monoclinic sodium niobium oxide (NaNb₃O₈) (#15) by DFT (r2SCAN) => net spin moment 0.00 Bohr magnetons per atom
cubic francium rubidium cobalt fluoride (Fr₂RbCoF₆) (#225) by r²SCAN+U (remark: the magnetic order is undecided) => net spin moment 0.40 Bohr magnetons per atom
TmPd4In3 (Im-3m) by DFT (PBE) => enthalpy of formation -0.63 eV/atom
monoclinic CuRbSb₂Te₄ (#10) by r²SCAN+rVV10 => density 5.71 g/cm³, signed distance to the hull of all other phases (positive above) 39 meV per atom, energy of cohesion 2.89 eV/atom
orthorhombic As₂SiTi₅ (#63) by DFT (r2SCAN) => net spin moment 0.00 Bohr magnetons per atom
orthorhombic manganese iron beryllium silicide (Mn₄Fe₂BeSi₂) (#38) by DFT (r2SCAN) => enthalpy of formation -0.22 eV/atom
orthorhombic lithium calcium telluride (Li₂Ca₄Te₅) (#44) by DFT (PBE) => density 4.10 g/cm³, energy of cohesion 3.52 eV/atom
Li3P7 (R3m) by r²SCANh => calculated direct gap E_g^dir 2.92 eV, density 1.89 g/cm³, signed distance to the hull of all other phases (positive above) 65 meV per atom